First-principles data

Crystal, Symmetry, System, Theory, Remark, Result
FrNa2Cu3P2, R-3m, "V_P^{×} defect, 32-atom cell, from the pure elements", r2SCAN+D3(BJ)-ATM, -, E_f 3.3 eV
TaIrGe, Pnma, -, OFR2, doubtful: it includes the strain energy of another functional's geometry, formation energy -0.4 eV per atom
V5Al, Cmmm, -, r²SCAN, -, Debye temperature derived from elastic moduli 487.1 K
CaRuSn(100) slab, P4/nmm, 13.5 Å film, HSE06, -, calculated E_gap 0.0 eV
Pd2Au3CuSn6, C2/m, "(110) surface, 8.2 Å film", vdW-DF-C09, -, average DOS within approximately ±0.2 eV of the Fermi level 0.470 states/eV per atom
Y2ZnSb4, P-4m2, "neutral Sb vacancy (site 2 of 3), 28-atom cell, from the pure elements", GGA-PBEsol, -, E_f 1.1 eV
Li2PbF6 (lithium hexafluoroplumbate), P-31m, "(11-20) facet, 5.0 Å film", HISS, -, calculated E_gap 5.7 eV
ordered Hf0.5Ti0.5S1.5Se0.5, P-1, "vanadium dopant on a Hf site (site 1 of 2), 1 in 4", HSE06+D3(BJ), "doubtful: the moment doesn't fit the electron count, so bands are partly filled on this k-mesh", calculated occupied-unoccupied gap 0.000 eV; net magnetic moment of the simulation cell (spin only) 1.5 Bohr magnetons; maximum atom-resolved spin moment 1.544 Bohr magnetons
Zr4AsSe3S2, C2/m, -, TM, doubtful: it includes the strain energy of another functional's geometry, formation energy -1.4 eV per atom
Sn2Ge2Si3, P1, "Sb substituting for Si (site 5 of 6), 1 in 12", HSE06, -, calculated maximum bandgap in the neighbourhood of the Fermi energy 0.515 eV; calculated occupied-unoccupied gap 0.000 eV
Nb3Ir, Pm-3n, "Bi on the Ir site, 1-in-8 replacement", GGA-PBEsol, -, average DOS within approximately ±0.4 eV of the Fermi level 0.824 states/eV per atom
AgIn(100) slab, P21/m, 9.7 Å film, HISS, doubtful, average DOS within approximately ±0.2 eV of the Fermi level 0.264 states/eV per atom
BaLaTe2, P63/mmc, "V_La^{×} defect, 32-atom cell, from the pure elements", GGA-PBEsol, -, E_f 2.3 eV
Ca2MgO3, P-3m1, "Cu_Mg defect, 1 in 4", rVV10, -, net magnetic moment of the simulation cell (spin only) 1 Bohr magnetons; maximum atom-resolved spin moment 0.557 Bohr magnetons
TaMnTe2, -, "V_Te^{×} defect (4-fold site) in a sheet, 32-atom cell, from the pure elements", r²SCAN, doubtful: it includes the strain energy of another functional's geometry, E_f 2.1 eV
ordered Ga0.6Al0.4P0.6Sb0.4(11-20) slab, R3m, 4.0 Å film, LDA, -, E_vac − E_VBM 5.6 eV